DFT results

At the r2SCAN+U level, Hf1 Mo8 O32 Zr7 (#121) shows an average volume per atom of 10.5 A^3/atom.